Computed values

formula & symmetry & case & functional & remark & WF [eV] \\
\hline
Ta2NbCN2 & Amm2 & (010) slab, slab thickness = 13.7 Å & BLYP & - & 3.83 \\
TaSi2 & - & (0001) film, about 9 Å thick, with molybdenum in place of the outermost tantalum & PW91 & - & 4.47 \\
ordered MoS0.25Te1.75 & Pm & sheet, 2-layer-thick film & PBE+D3(BJ) & doubtful & 4.37 \\
ordered Hf0.8Zr0.2C & C2/m & (110) slab, slab thickness = 12.3 Å & DFT-PBEsol & - & 3.74 \\